Calculated properties

## ZrIn2Ga in I4/mmm
PET-OMAD-S (machine-learned potential) results
bulk modulus: 90 GPa

## (001)-oriented AgBO2 surface in C2/c, 5.7 Å film
HSE06 results
mean distance to the nearest neighbour: 1.560 Å
distance between the film's outermost nuclei: 5.102 Å
shortest distance between two atoms: 1.287 Å

## SrZnBiSb in I4/mmm
r2SCAN results
energy of formation: -0.64 eV/atom

## B20 PdAl, Cd substituting for Pd, 1 in 32
r2SCAN results
density of states within about 0.4 eV of the Fermi level: 0.190 states/eV per atom

## IrAg2CuAl4 in P3m1, neutral Ir on the Al site (next to 3 Ir), 32-atom cell, from the pure elements
SevenNet-0 (machine-learned potential) results
defect formation energy: 0.68 eV

## BaSrRh6Zn4 in P6/mmm
PET-OMat-S (machine-learned potential) results
elastic constant C44: 49.92 GPa
highest zone-centre vibration of the computed cell: 266.9 cm⁻¹
energy of mixing from SrRh3Zn2 and BaRh3Zn2 in the P6/mmm structure: 3.167 meV/atom
Poisson's ratio (Hill average): 0.310
longitudinal speed of sound in a polycrystal: 4.514 km/s
transverse speed of sound in a polycrystal: 2.367 km/s

## SrAuBi in P-6m2, (11-20) surface, 11.9 Å film
HLE17 results
density of states within about 0.2 eV of the Fermi level: 0.171 states/eV per atom

## (11-20)-oriented B5PAs3Sb surface in R3m, 6.8 Å film
r2SCAN+D3(BJ)-ATM results
remark: doubtful: it includes the strain energy of another functional's geometry
surface energy: 1.54 J/m2

## (010)-oriented ordered Ta0.5Nb0.5Ge2 surface in C2/m, 10.1 Å film
PET-OMat-S (machine-learned potential) results
surface energy: 1.71 J/m2

## VN in I41md, (110) surface, 5.6 Å film
r2SCAN results
remark: doubtful: the gap is so narrow that the bands may be crossed or inverted
calculated band gap: 0.10 eV
measured: bulk VN (NaCl type, Fm-3m): band gap = 0 eV (a metal, no gap)

## Bi4TeSeS in P2_1/m
PBEsol+D3(BJ) results
remark: doubtful: it includes the strain energy of another functional's geometry
energy of mixing from Bi4Se2S and Bi4Te2S in the R-3m structure: 7.368 meV/atom

## HfSnS4 in Pmc2_1, freestanding sheet, 1 layer
vdW-DF-cx results
ionization energy: 6.49 eV

## B11 TiAg, Pb substituting for Ti, 1 in 16
PBEsol results
density of states within about 0.4 eV of the Fermi level: 0.605 states/eV per atom

## Rh2NiPtGe2 in P-4m2
optB86b-vdW results
calculated band gap: 0.00 eV

## IrTe5 in C2/m
HSE06 results
calculated band gap: 0.00 eV

## BaGaAlTe4 in P4/nbm, (100) surface, 4.2 Å film
PBEsol results
surface energy: 0.25 J/m2

## MgBeSe2 in Cm, (010) surface, 9.6 Å film
LDA results
ionization energy: 6.12 eV

## hexagonal Ni3In, Cd substituting for In, 1 in 6
PBEsol results
density of states within about 0.4 eV of the Fermi level: 1.180 states/eV per atom
spin polarisation near the Fermi level: -24.52 %
largest spin moment on one atom: 0.234 μB

## LaY4 in R-3m, neutral La vacancy, 35-atom cell
r2SCAN results
mean outward shift of the defect site's first shell of neighbours: 0.033 Å
largest shift of a host atom: 0.035 Å

## Hf3TiS8 in R-3m
WC results
remark: doubtful: it includes the strain energy of another functional's geometry
energy of formation: -1.53 eV/atom

## Sc3UCu8Si8 in I4mm
PBEsol results
density: 6.312 g/cm³
mean distance to the nearest neighbour: 2.417 Å
lattice constant a: 5.401 Å
lattice constant c: 19.94 Å
mean distance from U to its 16 nearest neighbours: 3.038 Å
mean distance from Sc to its 16 nearest neighbours: 3.033 Å

## Sc3Ni8In in P3m1, neutral Ni vacancy (site 1 of 4), 36-atom cell
r2SCAN results
mean outward shift of the defect site's first shell of neighbours: -0.019 Å
largest shift of a host atom: 0.041 Å

## (11-20)-oriented LaPdAuIn surface in R3m, 9.4 Å film
HSE06 results
work function: 3.63 eV

## (010)-oriented K2AgVS4 surface in Fddd, 9.6 Å film
HISS results
remark: doubtful: it includes the strain energy of another functional's geometry
surface energy: 0.24 J/m2